First-principles data

[optB88-vdW] L12 Mn3Ir in Pm-3m: unit-cell edge length a = 3.679 Å [experiment: a = 3.794 Å (γ', ordered Cu3Au type)]